Task: estimate the RPBE result for interfacial Al in the Rh(111)/Si₃N₄(0001) coincidence interface (beta polymorph of Si₃N₄) (one solute atom per 1.56 nm², with Si₃N₄ strained 2% and 2% to fit a 25:3 surface-cell match at 30° rotation) (remark: not checked against measurements; an idealized interface, with no sites tried inside the Si3N4).
Answer: minimum segregation energy over all sites, relative to a substitutional site in bulk Rh (negative if bound) -0.34 eV

Task: estimate the r2SCAN meta-GGA result for P at the Rh(111)/3C-SiC(111) coincidence interface with Si-terminated SiC (substituting on the most open Rh site, one solute atom per 0.75 nm², matched at 4:3 surface cells, rotated by 30°, SiC strained by 0.7% and 0.7%) (remark: not checked against measurements; an idealized interface, with no sites tried inside the SiC).
Answer: segregation energy relative to a substitutional site in bulk Rh (negative = favorable segregation) -0.44 eV

Task: estimate the DFT (PBEsol) result for F at the coincidence interface of Rh(111) with Ti-terminated TiN(111) (one solute atom per 1.00 nm², matched at 16:13 surface cells, rotated by 13.9°, TiN strained by -0.4% and -0.4%) (remark: not checked against measurements; an idealized interface, with no sites tried inside the TiN).
Answer: minimum segregation energy over all sites, relative to a substitutional site in bulk Rh (negative if bound) -2.32 eV

Task: estimate the r2SCAN meta-GGA result for P at the Rh Σ3 (111)[11̄0] symmetric tilt GB (fcc) (1 solute atom per 0.75 nm²) (remark: this method missed its lab check).
Answer: minimum segregation energy over all sites, relative to a substitutional site in bulk Rh (negative if bound) -0.07 eV